Calculated properties

Phosphorus substituting for oxygen (P_O) in monoclinic HfO2 (O_3c site, defect charge +1, P relaxed to an interstitial-like position next to the vacated site) was studied in PBEsol, where its on-site force constant of P (softest direction) equals 9.5 eV/Å², its on-site force constant of P (intermediate direction) equals 13.4 eV/Å² and its on-site force constant of P (stiffest direction) equals 25.7 eV/Å².